Computed values

WP (P-6m2, hexagonal)
functional: DFT (r2SCAN)
remark: doubtful: it includes the strain energy of another functional's geometry
ΔEf: -0.43 eV per atom

MoSSe, 2D form, +2% biaxial strain in its plane
functional: vdW-DF-cx
reciprocal of the direction-averaged inverse hole effective mass: 2.349 m_0
E_strained − E_unstrained: 11.50 meV per atom
average in-plane stress (tensile positive): 2.939 N/m